DFT results

compound	symmetry	system	functional	remark	CBM effective mass [m0]
tetragonal Sn2PbSrO6	I-42m, #121	+1.5% biaxial strain in the (100) plane	PBEsol	-	0.44
rhombohedral Zr2LaNaO6	R3, #146	-	r2SCAN	-	2.10
monoclinic As4Te3S3	Cm, #8	+2.4% biaxial strain in the (001) plane	r2SCAN+D4	doubtful	0.28
hexagonal Y2O3	P-3m1, #164	-	r2SCAN	-	0.79